Calculated properties

Crystal & Space group & System & Method & Remark & Energy of formation [eV/atom] \\
\hline
In2Ga3As5 & C2 & - & GGA-PBEsol & - & -0.3 \\
Zn$_{4}$PbGe$_{3}$O$_{8}$ & - & two-dimensional structure & MACE-MPA-0 (machine-learned potential) & - & -1.2 \\
Ir2PdNi3Si3 & Amm2 & - & GGA-PBEsol & - & -0.6 \\
ordered HgTe$_{0.25}$S$_{0.75}$ & #215 & - & PET-OMat-S+D3(BJ) (machine-learned potential) & - & -0.1 \\
Ti$_{4}$MoN$_{5}$ & #12 & - & PET-MAD-S 1.6 (machine-learned potential) & - & -1.7 \\
WGeSi & Cm & - & LAK & doubtful: it includes the strain energy of another functional's geometry & 0.0 \\
HfSnS$_{2}$Se$_{2}$ & #10 & - & r2SCAN+rVV10 & doubtful: it includes the strain energy of another functional's geometry & -1.0 \\
BiSb$_{5}$As$_{6}$ & #8 & - & SevenNet-l3i5 (machine-learned potential) & - & 0.0 \\